Calculated properties

| crystal | space group | case | functional | remark | E_f [eV] |
|---|---|---|---|---|---|
| Sb1 Sc1 Se2 Te1 | P1 | Se_{i}^0 center, 40-atom host supercell, chemical potentials taken from the elemental phases | rVV10 | - | 1.11 |
| Cl5 Cs2 Tl1 | I4mm | V_{Cl}^0 center (1-fold site), 32-atom host supercell, chemical potentials taken from the elemental phases | hybrid DFT (HSE06) | doubtful: it includes the strain energy of another functional's geometry | 1.64 |